Calculated properties

DFT-r2SCAN run on MnIr3Si4 (space group R3) finished: N(E) within ~0.4 eV of E_F = 0.335 states/eV per atom, spin polarization near E_F = -61.92 %, largest single-site spin moment (m_max) = 2.171 μ_B